First-principles data

When a Zn atom (neighbours O at 1.91, 1.94 and 1.96 Å; H at 1.67 Å; nearest metal Zn at 2.76 Å; 1.67 Å from the defect) at interstitial H (charge -1; as H on metal; nearest metals Zn at 1.7 Å, Zn at 1.7 Å, Zn at 1.9 Å, Zn at 3.1 Å and Zn at 3.2 Å) in amorphous InZnO_x (In/Zn = 1/5) is calculated with r2SCAN (remark: such values missed their lab check; a learned potential made the glass; usually not the lowest form at this charge; the sign means little, as η is near 1), the C_Q(⁶⁷Zn) is 12.4 MHz and the electric field gradient asymmetry parameter is 0.92.